DFT results

## aluminum arsenide, point defect O(As), charge -1, Cs symmetry, local vibrational mode: the highest of 8
r2SCAN meta-GGA results
share of the mode's kinetic energy (on the defect's O): 0.75
share of the mode's kinetic energy (on an Al 1.85 Å from the defect's O, the higher in share of 2 such): 0.12
share of the mode's kinetic energy (on an Al 1.85 Å from the defect's O, the lower in share of 2 such): 0.12
angle of the motion from a ⟨110⟩ direction (for the defect's O): 0 degrees

## β-gallium oxide, Mg(Ga)–Si(Ga) complex, charge 0, at a 6-fold site of Ga and a 4-fold site of Ga, C1 symmetry, local vibrational mode: the 3rd highest of 4, mainly a stretch of O-Si
r2SCAN meta-GGA results
share of the mode's kinetic energy (on an O 1.65 Å from the defect's Si): 0.48
share of the mode's kinetic energy (on the defect's Si): 0.28
share of the mode's kinetic energy (on an O 1.63 Å from the defect's Si): 0.08
share of the mode's kinetic energy (on an O 1.66 Å from the defect's Si): 0.03

## gallium nitride, Cd(Ga)–Beᵢ complex, charge +1, C1 but nearly Cs symmetry, local vibrational mode: the 4th highest of 7, in a phonon gap
r2SCAN meta-GGA results
share of the mode's kinetic energy (on a Ga 2.55 Å from the defect's Be): 0.02
share of the mode's kinetic energy (on a Ga 2.29 Å from the defect's Be): 0.02
angle of the motion from the c axis (for the defect's Be): 17 degrees

## A-lanthanum oxide, N(O)–Si(La) complex, charge +2, at a 4-fold site of O, C1 symmetry, local vibrational mode: the 5th highest of 5, shared by the defect's N and Si
r2SCAN meta-GGA results
share of the mode's kinetic energy (on the defect's N): 0.52
share of the mode's kinetic energy (on an O 1.53 Å from the defect's N): 0.28
share of the mode's kinetic energy (on the defect's Si): 0.14
share of the mode's kinetic energy (on an O 1.65 Å from the defect's Si): 0.02
angle of the motion from the c axis (for the defect's N): 87 degrees

## 2H-MoS2 [P63/mmc], O on S's site next to Ti on Mo's site, 2H polytype, at the measured lattice, charge -2, Cs symmetry, local vibrational mode: the 3rd highest of 3, mostly of atoms other than the defect's O, in a phonon gap
r2SCAN meta-GGA results
share of the mode's kinetic energy (on a Mo 2.06 Å from the defect's O): 0.17
share of the mode's kinetic energy (on a Mo 2.05 Å from the defect's O): 0.17
share of the mode's kinetic energy (on a Ti 2.02 Å from the defect's O): 0.17
share of the mode's kinetic energy (on a nearby S): 0.12

## zinc oxide, Al(Zn)–Cu(Zn) complex, charge 0, C1 symmetry, local vibrational mode: the 6th highest of 7, in a phonon gap
r2SCAN meta-GGA results
remark: the structure may be metastable in r2SCAN
share of the mode's kinetic energy (on the defect's Al): 0.30
share of the mode's kinetic energy (on an O 1.79 Å from the defect's Al): 0.17
share of the mode's kinetic energy (on an O 1.80 Å from the defect's Al, the higher in share of 2 such): 0.13
share of the mode's kinetic energy (on a nearby Zn, the higher in share of 2 such): 0.07
share of the mode's kinetic energy (on a nearby Zn, the lower in share of 2 such): 0.06
share of the mode's kinetic energy (on an O 1.80 Å from the defect's Al, the lower in share of 2 such): 0.06

## 2H-tungsten disulfide, N(S)–Nb(W) complex, 2H polytype, at the measured lattice, charge 0, Cs symmetry, local vibrational mode: the 5th highest of 5, mostly of atoms other than the defect's N, in a phonon gap
r2SCAN meta-GGA results
share of the mode's kinetic energy (on a Nb 2.04 Å from the defect's N): 0.43
share of the mode's kinetic energy (on a nearby W, the higher in share of 2 such): 0.08
share of the mode's kinetic energy (on a nearby W, the lower in share of 2 such): 0.08
share of the mode's kinetic energy (on a W 1.99 Å from the defect's N, the higher in share of 2 such): 0.03
share of the mode's kinetic energy (on a W 1.99 Å from the defect's N, the lower in share of 2 such): 0.03

## indium phosphide, N(P)–O(P) complex, charge +1, Cs symmetry, local vibrational mode: the 4th highest of 6
r2SCAN meta-GGA results
remark: the structure may be metastable in r2SCAN
share of the mode's kinetic energy (on the defect's O): 0.90
angle of the motion from a ⟨110⟩ direction (for the defect's O): 3 degrees